galena (PbS) (Fm$\bar{3}$m, no. 225), (110) surface, 8.3 Å slab / PBE / electron affinity 3.1 eV; vs measured: PbS (Fm-3m): electron affinity = 4.6 eV (300 K)
ordered Sn$_{0.25}$Si$_{0.25}$Ge$_{0.5}$ (Cm, no. 8) / PET-OMAD-S (machine-learned potential) / formation energy 0.0 eV per atom
Ag$_{2}$CuAl$_{2}$ (Immm, no. 71) / PET-MAD-S 1.6 (machine-learned potential) / formation energy 0.0 eV per atom
K$_{4}$P$_{3}$ (Cmcm, no. 63) / PBE+D3(BJ) / density of states within about 0.4 eV of the Fermi level 0.264 states/eV per atom